Simulation summary

Ni (spins antiparallel between neighbouring (001) planes) was studied in r²SCAN (remark: doubtful: it includes the strain energy of another functional's geometry), where its energy relative to the ferromagnetic start equals 104.2 meV per Ni atom. Within PBE, AuNi2 (I4/mmm) (spins alternating (110) planes) (remark: doubtful: it includes the strain energy of another functional's geometry) is found to have an energy relative to the ferromagnetic start of 33.84 meV per Ni atom.